DFT results

Crystal  Space group  System  Method  Result  observed
CaMn2As2  P-3m1  -  HSE06  calculated band gap 0.99 eV  -
defect chalcopyrite CdAl2Te4  -  -  full matrix elements in PBEsol, on HSE06's bands  hole mobility from full matrix elements 86 cm²/(V s)  -
CdInPS  Pmn2_1  temperature: 300  Boltzmann equation in r2SCAN  mean lattice thermal conductivity in r2SCAN at 300 K 14.57 W/(m K); lattice thermal conductivity in its worst direction at 300 K by the Boltzmann equation in r2SCAN 12.94 W/(m K); ratio of the best direction's lattice thermal conductivity to the worst's at 300 K by the Boltzmann equation in r2SCAN 1.27; mean width of the phonons, as a share of their frequency, at 300 K by the Boltzmann equation in r2SCAN 0.57 %; share of the lattice thermal conductivity that is tunnelling between modes at 300 K by the Boltzmann equation in r2SCAN 0.39 %  -
AgI  P6_3mc  -  r2SCAN+rVV10  magnetic moment 0.00 μB/atom  -
B2 SrCd  -  -  r2SCAN  plasma energy in r2SCAN 5.19 eV; resistivity at 300 K of a square wire 8 nm wide in r2SCAN 29.5 μΩ cm; phonon-limited resistivity at 77 K by Ziman's formula 4.50 μΩ cm; Drude lifetime of the electrons at 300 K in r2SCAN 9.2 fs; rise of the phonon-limited resistivity with temperature at 300 K in r2SCAN 0.339 % per K; ratio of the highest to the lowest resistivity by direction in r2SCAN 1.00  -
spinel Y2MgSe4  -  -  HSE06  calculated band gap 2.18 eV  -
ordered BeTe0.6Se0.4  C2  temperature: 300  Boltzmann equation in r2SCAN  mean lattice thermal conductivity in r2SCAN at 300 K 35.7 W/(m K); lattice thermal conductivity in its worst direction at 300 K by the Boltzmann equation in r2SCAN 34.31 W/(m K); ratio of the best direction's lattice thermal conductivity to the worst's at 300 K by the Boltzmann equation in r2SCAN 1.10; mean width of the phonons, as a share of their frequency, at 300 K by the Boltzmann equation in r2SCAN 0.28 %; share of the lattice thermal conductivity that is tunnelling between modes at 300 K by the Boltzmann equation in r2SCAN 0.29 %  -
Ho2MgSn2  P4/mbm  -  r2SCAN+rVV10, from the optical spectrum  plasma energy of the free electrons 2.81 eV  -
HgO  Pm-3m  -  r2SCAN  magnetic moment 0.00 μB/atom  -
YPb3  Pm-3m  -  r2SCAN+rVV10, with independent particles  film's extinction coefficient k at 365 nm 3.20; film's refractive index n at 365 nm 1.59  -
Sn2GeO6  P4_2/mnm  -  r2SCAN  shear modulus 111 GPa; Young's modulus 285 GPa  -
rutile SnO2  P4_2/mnm  -  HSE06  calculated least direct gap 2.93 eV; density 6.94 g/cm³; energy above competing phases -458 meV/atom  band gap = 3.5 eV (n-type electrode), density = 6950 kg/m³, or 6.95 g/cm³ (tetragonal, 293 K)
FeIn2S4  P-3m1  -  r2SCAN+rVV10  bulk modulus 40 GPa  -
Ga2Ti2O7  P21/c  -  HSE06  calculated band gap 5.03 eV  -
SrSn3Te4  R-3m  spin-paired calculation  r2SCAN+rVV10  volume 33.2 Å³/atom  -
CdZn2Te3  Cc  -  r2SCAN  bulk modulus 46 GPa  -
KCo4Sb12  Im-3  -  PBEsol  density 7.74 g/cm³; energy above competing phases -5 meV/atom; states at Fermi level 0.48 per eV per atom  -
calcite-type ScBO3  -  carriers: holes  HSE06 with spin-orbit coupling where it matters, at 300 K  density-of-states mass of the holes in HSE06 10.51 mₑ  -
BiNiO3  P21/c  -  r2SCAN+rVV10  density 9.44 g/cm³; energy above competing phases 16 meV/atom; cohesive energy 4.42 eV/atom; states at Fermi level 0.03 per eV per atom  -
Ca4HfO6  R-3c  temperature: 300, mass of: Ca, mass: 87.6  Boltzmann equation in the hybrid HSE06, with Ca's mass set to 87.6  mean lattice thermal conductivity at 300 K by the Boltzmann equation in HSE06, with one element's mass changed 1.88 W/(m K); lattice thermal conductivity in its best direction at 300 K by the Boltzmann equation in HSE06, with one element's mass changed 2.62 W/(m K); lattice thermal conductivity in its worst direction at 300 K by the Boltzmann equation in HSE06, with one element's mass changed 1.51 W/(m K); ratio of the best direction's lattice thermal conductivity to the worst's at 300 K by the Boltzmann equation in HSE06, with one element's mass changed 1.74; mean lattice thermal conductivity with one isotope of each element at 300 K by the Boltzmann equation in HSE06, with one element's mass changed 1.88 W/(m K); mean width of the phonons, as a share of their frequency, at 300 K by the Boltzmann equation in HSE06, with one element's mass changed 5.67 %  -
Cu2Al  P6_3/mmc  (21-30)-oriented surface  r2SCAN  surface energy 1.51 J/m2  -
Ca3Ni4B4N3  I4/mmm  -  r2SCAN  formation energy -0.88 eV/atom  -
AgCO3  C2/c  -  r2SCAN  bulk modulus 69 GPa  -
scheelite-type KTcO4  I41/a  -  r2SCAN  lattice thermal conductivity in its best direction at 300 K by the Boltzmann equation in r2SCAN 0.91 W/(m K)  -